Compound & Space group & System & Method & Remark & Surface energy [J/m²] \\
\hline
hexagonal Zr2TiN (zirconium titanium nitride) & P63/mmc, no. 194 & (10-11) surface plane & DFT-r2SCAN & - & 1.93 \\
monoclinic Ba3Pb2S7 (barium lead sulfide) & P21/c, no. 14 & (101) surface plane & r²SCAN+rVV10 & perhaps lowered by a distortion & 0.44 \\
orthorhombic Zr-V-W compound ZrVW(013) & Imma, no. 74 & - & DFT-r2SCAN & - & 2.61 \\
monoclinic HfZr5N5 (hafnium zirconium nitride) & C2/m, no. 12 & (010) surface plane & DFT-r2SCAN & - & 1.65 \\
rhombohedral Li-Au-Ga compound LiAu3Ga3(01-15) & R3m, no. 160 & - & DFT-r2SCAN & - & 0.50 \\
Mg2RhCu3 & R-3m & (21-31) surface & r²SCAN+rVV10 & - & 1.73 \\
Pt3Sb & I4/mmm & (103) surface & DFT-r2SCAN & - & 0.96 \\
YNi5Zn7 & Imm2 & (001) surface, no spin & DFT-r2SCAN & - & 1.44 \\